DFT results

- 2H-CuScO2 in P63/mmc, (10-10) surface: DFT (r2SCAN) ionization potential (IP) 4.91 eV
- MgAlRhO4 in Imma: DFT (r2SCAN) formation enthalpy -2.39 eV atom⁻¹
- Pd2S in P42/nnm: DFT (r2SCAN) formation enthalpy -0.14 eV atom⁻¹
- Cs(OF2)(PF6) in P-1: r²SCAN+rVV10 bulk modulus K 15 GPa
- TcVN<sub>4</sub>H<sub>4</sub> in Pmma: an optimally tuned hybrid with spin-orbit coupling computed E<sub>g</sub> 1.72 eV
- PtSbSe(100) surface in P2<sub>1</sub>3: r²SCAN+rVV10 surface energy γ 0.62 J/m^2
- Zn3HfTi2N6 in P31m: an optimally tuned hybrid (PBE-based) tuned amount of Fock exchange in the short range 15.2 %, spatial spread of the Wannier orbital on which the hybrid functional is tuned 1.77 Å²
- GdFeO3-type RuSrO<sub>3</sub>, double counting: fixed, bands: r2scan, kelvin: 600: r²SCAN+DMFT at 600 K with a fixed double counting change in resistivity ρ on lowering the assumed scattering rate from Γ to Γ/10 25 %, κ<sub>e</sub>(600 K) from paramagnetic DMFT 5.9 W/(m·K)